According to r2SCAN meta-GGA, YAgOS (Pcca) has an electron m* (∥ b) of 1.2 m_0, an electron effective mass along c of 1.4 m_0 and an electron effective mass along a of 2.1 m_0.
At the r2SCAN meta-GGA level, Y6NiRu (Pmc21) shows a shortest Y–Ru bond length of 2.68 Å and a shortest Y–Ni bond length of 2.76 Å.
At the r2SCAN meta-GGA level, Sc6NiIn2 (P-62m) shows a shortest Sc–Ni bond length of 2.61 Å and a shortest Sc–In bond length of 3.05 Å.
At the r2SCAN meta-GGA level, VRh2Ir (Amm2) shows an average atomic basin volume of vanadium from Bader analysis of 8.8 Å^3, an average atomic basin volume of rhodium from Bader analysis of 14.5 Å^3 and an average atomic basin volume of iridium from Bader analysis of 16.3 Å^3.
According to r2SCAN+U, Bi25FeO39 (P1) has an effective valence band density of states (300 K) of 8.4e+19 per cm³, an energy separation to the next valence band of the same spin of 0.00 eV and an energy distance to the opposite-spin VBM of 0.04 eV.
At the r2SCAN+rVV10 shifted to the HSE06 gap level, TlCaPO4 (P21/m) shows a threshold energy for direct absorption of 1 per micrometer of 5.46 eV, a calculated optical absorption onset relative to E_g of 0.05 eV, a threshold energy for direct absorption of 10 per micrometer of 5.81 eV, an optical absorption coefficient for vertical transitions at a wavelength of 589 nm of 0.00 per μm and an ideal PCE at 0.5 μm absorber thickness (direct transitions only) of 0.0 %.
At the r2SCAN+rVV10 level, Tl3U2NpSe6 (C2/m) shows a ΔH_f of -1.25 eV/atom.
According to r2SCAN meta-GGA, Nb3PdAg (I4mm) has an average Bader charge of Nb of 0.43 e, an average Bader charge of Pd of -0.80 e and an average Bader charge of Ag of -0.48 e.
According to r2SCAN meta-GGA, Zn5Ga12Al2 (C2/m) has a ρλ product along the least favorable axis of 19.1 ×10⁻¹⁶ Ω m².
At the r2SCAN meta-GGA level, Co3Ir2 (P2/c) shows an ω_p of 2.46 eV, a root mean square (RMS) electron velocity on the Fermi surface of 1.83 ×10⁵ m/s, a ρ·λ of 17.1 ×10⁻¹⁶ Ω m², a minimum plasma energy ħω_p of 2.23 eV, an ω_p,max of 2.81 eV and a resistivity–mean free path product along the best axis of 14.7 ×10⁻¹⁶ Ω m².
According to r2SCAN meta-GGA, Mg6IrZn (I4/mmm) has an imaginary part of the interband dielectric function at 3 eV of 10 and an imaginary part of the interband dielectric function at 5 eV of 2.8.
At the r2SCAN meta-GGA level, Ca3SiO (Imma) shows an electron effective mass along a of 0.14 m_0, an electron effective mass along c of 0.14 m_0 and an electron m* (∥ b) of 0.15 m_0.